* α-cristobalite SiO2(101) with 4.9 single silanols per nm², band of the Si-O stretch of OH bonded to Si (the lower in wavenumber of 2 such; 2 modes per cell) at the reacting site after the step O-Ru(C5H5)(CO)2* + H2O → O-Ru(OH)(CO)2* + CpH (earlier: RuCpEt(CO)2 binds at O-H and loses Et as C2H6), 1.6 nm² cell: rev-vdW-DF2 (remark: not checked against measurements; the product may have lower forms) infrared intensity (per cell, field normal to the surface) 99 km/mol
* Si(111) slab bearing a single chemisorbed OH on every top-layer atom, band of the bend of OH bonded to Si (5 modes per cell) at the reacting site before the step O-H* + SiMe3(NMe2) → O-SiMe3* + HNMe2, computational cell 1.2 nm² in area: r²SCAN+rVV10 (remark: not checked against measurements; an idealized termination) infrared intensity (per cell, field normal to the surface) 150 km/mol